Computed values

When Al0.67Sc0.33N with 16.7% cation-site La doping in the layered-hexagonal (h-BN-type) phase, layers held planar (lattice-matched in plane to wurtzite (0001), biaxially strained by -1%, one SQS supercell (Al24Sc16La8N48)) is calculated with r2SCAN+rVV10, the effective coordination number of N is 3.1 and the mean bond length of N is 1.941 Å.

When GaN (wurtzite), Ca content 16.7% and Si content 16.7% of cation sites ((0001) growth plane, -2% biaxial strain, disorder represented by a single quasi-random Ga32Ca8Si8N48 supercell) is calculated with r2SCAN+rVV10, the effective coordination number of N is 3.3 and the mean bond length of N is 1.890 Å.

When cubic zinc-blende Al0.75Sc0.25N with 8.33% of the cations substituted by Gd (stress-free, Al32Sc12Gd4N48 SQS supercell, one configuration) is calculated with r2SCAN+rVV10, the effective coordination number of N is 3.7 and the mean bond length of N is 1.956 Å.

When layered hexagonal AlN co-doped with 25 cat% Mg and 12.5 cat% Ta, held flat (lattice-matched in plane to wurtzite (0001), biaxially strained by +3%, one SQS supercell (Al30Mg12Ta6N48)) is calculated with r2SCAN+rVV10, the effective coordination number of N is 4.2 and the mean bond length of N is 1.953 Å.